Task: estimate the HSE06 result for LiScAs2O7 (C2).
Answer: calculated band gap 5.90 eV

Q: What does r2SCAN give for tetragonal Cu3 In1 Pd4 (I4/mmm, tetragonal)?
A: The phonon-limited resistivity at 300 K along the best direction in r2SCAN is 3.69 μΩ cm.

Q: What does r2SCAN give for rhombohedral Al1 O3 Sb1 (R-3, rhombohedral)?
A: The magnetic moment is 0.00 μB/atom.

Task: estimate the r2SCAN+rVV10 result for tetragonal Lu5 Ni2 Sb1 (I4/mcm, tetragonal).
Answer: magnetic moment 0.00 μB/atom